Computed values

r2SCAN+U run on tetragonal Ba3CoO5 (space group I4/mcm) finished: ab-plane effective electron mass = 4.6 m0
r2SCAN+U run on monoclinic KFeMo2O8 (space group C2/c) finished: electron effective mass along the b axis = 1.2 m0
r2SCAN+U+rVV10 run on monoclinic FeIn2Cl8 (space group C2/m) finished: m_e* at 4° from the ab-plane normal = 0.63 m0, electron effective mass along the b axis = 0.82 m0, electron effective mass at 4° from the a axis = 0.85 m0
r2SCAN+rVV10 run on monoclinic Tl5IF4 (space group C2/m) finished: electron m* at 15° relative to [101] = 0.28 m0, electron effective mass along the b axis = 0.31 m0, electron m* at 4° relative to [10−1] = 0.38 m0
r2SCAN+rVV10 run on triclinic C13H15ClO (space group P-1) finished: electron m* at 19° relative to [111] = 3.2 m0, electron m* at 7° relative to [01−1] = 5.3 m0, electron effective mass at 20° from the a axis = 42 m0
r2SCAN+rVV10 run on C13H18BrNO (space group P21) finished: electron effective mass at 3° from the a axis = 4.4 m0, electron effective mass along the b axis = 7.3 m0, m_e* at 3° from the ab-plane normal = 30 m0
r2SCAN+rVV10 run on orthorhombic Ba2MgAs2 (space group Cmc2_1) finished: effective mass of electrons along the crystallographic a axis = 0.24 m0, electron mass parallel to the c-axis = 0.72 m0, electron effective mass along the b axis = 0.99 m0
DFT-r2SCAN run on monoclinic K5CmO5 (space group C2/m) finished: electron m* at 23° relative to [101] = 2.3 m0, electron effective mass along the b axis = 13 m0, electron m* at 6° relative to [10−1] = 31 m0
r2SCAN+rVV10 run on monoclinic C7H8O4 (space group P2_1/c) finished: electron effective mass along the b axis = 48 m0
DFT-r2SCAN run on orthorhombic CaMg2CrN4 (space group Pmn2_1) finished: electron mass parallel to the c-axis = 1.9 m0, effective mass of electrons along the crystallographic a axis = 2.0 m0, electron effective mass along the b axis = 24 m0
r2SCAN+U run on orthorhombic BiCrO4 (space group Cmcm) finished: effective mass of electrons along the crystallographic a axis = 4.5 m0, electron effective mass along the b axis = 4.8 m0, electron mass parallel to the c-axis = 5.8 m0
r2SCAN+rVV10 run on SnSe2 (space group I-42d) finished: ab-plane effective electron mass = 0.23 m0, electron mass parallel to the c-axis = 0.26 m0 [lab value: SnSe2 (trigonal, P-3m1): electron mass 2.9 m_e (density-of-states)]
r2SCAN+rVV10 run on monoclinic Cs2Tl2CaCl6 (space group C2/m) finished: conduction-band effective mass along the [101] axis = 0.73 m0, electron effective mass along the b axis = 0.86 m0, electron m* at 11° relative to [10−1] = 2.0 m0
r2SCAN+rVV10 run on triclinic C14H13N5O2S (space group P-1) finished: electron m* at 24° relative to [1−11] = 6.1 m0, electron m* at 7° relative to [11−1] = 8.3 m0, m_e* at 21° from b = 22 m0
r2SCAN+rVV10 run on tetragonal Mg4MnTe5 (space group I-4) finished: ab-plane effective electron mass = 1.5 m0, electron mass parallel to the c-axis = 2.0 m0
r2SCAN+rVV10 run on monoclinic Bi5O7I finished: electron effective mass along the b axis = 0.86 m0, electron mass 9° off the c-axis = 1.1 m0, m_n* at 9° to the bc-plane normal = 1.5 m0
DFT-r2SCAN run on monoclinic NaGaH3BP2O10 (space group C2/c) finished: electron mass 4° off the c-axis = 0.46 m0, electron effective mass along the b axis = 0.48 m0, m_n* at 4° to the bc-plane normal = 0.67 m0
DFT-r2SCAN run on tetragonal Ba2NiN2 (space group I4/mmm) finished: ab-plane effective electron mass = 0.44 m0, electron mass parallel to the c-axis = 0.82 m0
DFT-r2SCAN run on tetragonal Ra2AgScO4 (space group P4/mmm) finished: ab-plane effective electron mass = 1.9 m0, electron mass parallel to the c-axis = 1.3 m0
r2SCAN+rVV10 run on Ag4Br3Cl (space group Pmmn) finished: electron mass parallel to the c-axis = 0.24 m0, electron effective mass along the b axis = 0.25 m0, effective mass of electrons along the crystallographic a axis = 0.29 m0
r2SCAN+U run on trigonal FeAlTeO6 (space group P-31c) finished: ab-plane effective electron mass = 4.4 m0, electron mass parallel to the c-axis = 44 m0
r2SCAN+U+rVV10 run on tetragonal CsMnIn2Br5 (space group I4/mcm) finished: ab-plane effective electron mass = 0.71 m0, electron mass parallel to the c-axis = 1.9 m0
r2SCAN+rVV10 run on C4H12Br4PtS2 (space group P21/c) finished: electron mass 3° off the c-axis = 1.3 m0, m_n* at 3° to the bc-plane normal = 2.7 m0, electron effective mass along the b axis = 4.0 m0
DFT-r2SCAN run on monoclinic Na9LaSi4S12 (space group C2) finished: electron mass 4° off the c-axis = 2.6 m0, electron effective mass along the b axis = 4.1 m0, m_n* at 4° to the bc-plane normal = 12 m0